| formula | system | functional | remark | energy relative to the bulk monoclinic (P21/c) phase and free H2O at 0 K [meV per cation] | energy of the crystal that it was cut from relative to the bulk monoclinic (P21/c) phase [meV per cation] |
|---|---|---|---|---|---|
| unsupported 8-cation-layer Hf<sub>0.5</sub>Zr<sub>0.5</sub>O<sub>2</sub> (210) slab cleaved from the antipolar Pbca phase | Miller indices referred to a 10.0 × 5.2 × 5.1 Å cell, alternating Hf and Zr planes, 3 H<sub>2</sub>O adsorbed per 73 Å² cell on each surface | r²SCAN on r²SCAN+rVV10 geometries | not checked against measurements | 182.1 | 41.3 |